{"formula": "InGaZnO4", "case": "O knock-on, layered, ordered Ga/Zn sites, lattice constants b < a < c, 2 Ga + 2 Zn neighbours, 182 atoms, T = 0 K, PKA direction [0.39 -1 -0.17], 62° from the nearest bond direction, impact parameter 0.5 Å on the O atom 4.2 Å along the path, single run with E_PKA = 14.3 eV", "xc": "RPBE on r²SCAN geometries", "remark": "not checked against measurements; may be off, as a trajectory didn't conserve energy well; may depend on the k-points and the cell's size", "potential energy over the perfect crystal's (at the trajectory's highest frame) [eV]": 10.82}
{"formula": "Sb2Te3", "case": "Te knock-on, tetradymite structure, site with 6 Sb neighbours, 140 atoms, T = 0 K, r2SCAN+rVV10 lattice, knock-on along [0.09 0.91 -1 -0.23] at 41° to the closest bond direction, path passing 0.9 Å from the Te atom 4.3 Å ahead, one run, E_PKA = 17.2 eV", "xc": "HSE06 on r²SCAN geometries", "remark": "not checked against measurements", "potential energy over the perfect crystal's (at the trajectory's highest frame) [eV]": 11.72}